Computed values

| formula | case | functional | remark | result |
|---|---|---|---|---|
| a shorted capacitor of polar (Pca21) Hf0.5Zr0.5O2 (001) between N-ended TiN(111) electrodes | 8 cation planes thick, ordered alloy, rock-salt TiN strained to fit the film, abrupt single-domain model, polarization counted from cubic fluorite, with 1/2 O removed for each outermost cation at its top interface, polarized away from the top interface | TASK on r2SCAN+rVV10 geometries | not checked against measurements | internal electric field along the film normal (positive along the polarization) 11.5 MV/cm |
| the gas-phase protolysis GeH2F2 + HF → GeHF3 + H2 | - | PW6B95-D3(BJ)//ωB97X-D3(BJ) | - | heat of reaction ΔH at 298 K -58.4 kJ mol⁻¹ |